Simulation summary

BeCs₄P₂ (space group R3̄m)
functional: PET-MAD-S 1.6 (machine-learned potential)
formation energy from the elements: -0.50 eV per atom

MgLa4Ru (space group F-43m)
functional: r2SCAN+rVV10
remark: doubtful: it includes the strain energy of another functional's geometry
formation energy from the elements: -0.22 eV per atom

NbMnO₄ (space group I4̄m2)
functional: AM05
remark: doubtful: it includes the strain energy of another functional's geometry
formation energy from the elements: -2.19 eV per atom

CdK₂P₂O₇ (space group C2/c)
functional: r²SCAN
formation energy from the elements: -2.38 eV per atom

Ni₂VTiSi₃Ge (space group C2/m)
functional: MACE-MPA-0 (machine-learned potential)
remark: doubtful: it relaxed to a cell whose proportions differ from the given one's by over 8%
formation energy from the elements: -0.40 eV per atom

ScInLa2Se6 (space group Pm)
functional: MACE-MPA-0 (machine-learned potential)
formation energy from the elements: -1.50 eV per atom

Sb₂SeTe₂ (space group P1̄), ultrathin sheet, layer count 1
functional: r2SCAN+D3(BJ)
formation energy from the elements: -0.12 eV per atom

Zn₂SiF₈ (space group C2/m)
functional: PET-MAD-S 1.6 (machine-learned potential)
formation energy from the elements: -2.93 eV per atom

ordered Al₂SiSe₀.₅S₀.₅ (space group I4̄)
functional: MS2
formation energy from the elements: -0.42 eV per atom

Sc2IrCrO8 (space group Cmmm)
functional: rSCAN
remark: doubtful: it includes the strain energy of another functional's geometry
formation energy from the elements: -2.33 eV per atom

LiRbSe (space group P4/nmm)
functional: GGA-PBEsol
formation energy from the elements: -1.20 eV per atom

RuBaO₄ (space group I4₁/a)
functional: MACE-MPA-0 (machine-learned potential)
remark: not the ground state
formation energy from the elements: -1.76 eV per atom

TiS₅ (space group Cmcm), ultrathin sheet, layer count 1
functional: HSE06+D3(BJ)
formation energy from the elements: -0.68 eV per atom

Sn₂YLaSb₂O₁₂ (space group P31m)
functional: r²SCAN
formation energy from the elements: -2.37 eV per atom

Cu₃Ca (space group R3̄m)
functional: GGA-PBEsol
formation energy from the elements: -0.05 eV per atom

CuAgSn8 (space group C222)
functional: WC
remark: doubtful: it includes the strain energy of another functional's geometry
formation energy from the elements: -0.01 eV per atom

NpSi (space group Cmcm)
functional: GGA-PBEsol
formation energy from the elements: -0.30 eV per atom

Al₂GaTe₃ (space group C2/m), ultrathin sheet, layer count 1
functional: rVV10
formation energy from the elements: -0.29 eV per atom

palmierite-type Nb₂Ba₃O₈
functional: r²SCAN
formation energy from the elements: -3.22 eV per atom

ordered Zn₀.₅Cd₀.₅WSe₄ (space group P2)
functional: LDA
remark: doubtful: it includes the strain energy of another functional's geometry
formation energy from the elements: -0.17 eV per atom

VHf₂S₃Se₃ (space group Cm), ultrathin sheet, layer count 1
functional: HSE06+D3(BJ)
remark: doubtful: it includes the strain energy of another functional's geometry
formation energy from the elements: -1.27 eV per atom

CaPb2SnS4 (space group P2/m)
functional: MACE-MPA-0 (machine-learned potential)
formation energy from the elements: -0.89 eV per atom

ordered In₀.₂Al₀.₈As₀.₂P₀.₈ (space group Imm2)
functional: r2SCAN+D3(BJ)
remark: doubtful: it includes the strain energy of another functional's geometry
formation energy from the elements: -0.63 eV per atom

Ni₃RuSiGe (space group Pm)
functional: GGA-PBEsol
formation energy from the elements: -0.46 eV per atom